nitrided SiO2 on the 4H-SiC{0001} faces, C atom (bonded to 1 O at 1.47 Å and 3 Si at 1.93 to 1.98 Å; 2.5 Å from the defect's centre; 0.6 Å into the 4H-SiC from the interface at the C face (000-1) of 4H-SiC) at interstitial H (charge +1; 2.3 Å into the 4H-SiC from the interface at the C face (000-1) of 4H-SiC) in a stack
functional: hybrid DFT (HSE06)
remark: one small model of the interface
IAO partial charge on C in the ground state: -0.56 e